DFT results

ZrAgPdAu [Pmmm] by PBEsol (remark: without LO-TO splitting) → maximum zone-center phonon frequency (no LO-TO splitting) 175 cm-1
BaMnGe [P4/nmm], pressure: 2 GPa by PBEsol → net magnetization 0.73 μ_B/atom
MgWRu2 [P4/mmm] by PBEsol → room-temperature resistivity 14.4 μΩ-cm
ScAl2B2N5 [Imm2], cell parameters taken from GaAl2B2N5 by r2SCAN (remark: without LO-TO splitting) → maximum zone-center phonon frequency (no LO-TO splitting) 993 cm-1
In4Al3P6Sb [Cm] by PBEsol+D3(BJ) → effective mass of electrons 0.10 m0
AgCuCdSiSe4 [I-4], on the lattice of AgCuZnSiSe4 by PET-OMat-S (machine-learned potential) (remark: without LO-TO splitting) → maximum zone-center phonon frequency (no LO-TO splitting) 414 cm-1
strontium pyroniobate [C2/m] by LDA → calculated VBM–CBM gap 4.01 eV; vs experiment: Sr2Nb2O7 (phase not stated): band gap 3.9 eV (indirect, with tail to 3.4 eV, photoelectrolysis quantum efficiency)
Pt4NiAu [P4/mmm] by PBEsol → mean density of states in a window of roughly ±0.2 eV centred on E_F 1.267 states/eV per atom, degree of spin polarisation around E_F -9.47 %, modulus of rigidity (Hill average) 67.77 GPa, E_VRH 186.6 GPa, C11 384.3 GPa, C12 174.6 GPa